Simulation summary

PW91 gives Pb6O [#163] (-3% biaxial strain in the (0001) plane, other dimensions held) a calculated band gap of 0.0 eV.